DFT results

r2SCAN predicts that cubic Ni6La12P (space group Im-3) has an average La Bader charge of 0.88 e, an average Ni Bader charge of -1.38 e and an average P Bader charge of -1.88 e.

r2SCAN gives monoclinic Mn2AgTl3Se6 (space group C2/m) a heat of formation of -0.5 eV per atom.

r2SCAN+rVV10 shifted to the HSE06 gap gives monoclinic ULi2Rb2S4 (space group C2/m) a refractive index (589 nm, 7° from c) of 2.01, a refractive index n for 589 nm light polarised nearly normal to the b–c plane of 2.10 and a principal refractive index at 589 nm (3° from b) of 2.16.

r2SCAN gives tetragonal Pd2RuLa3 (space group P4/mmm) a real relative permittivity (n² − k²) at 633 nm of -0.07 and an ε″(633 nm) of 22.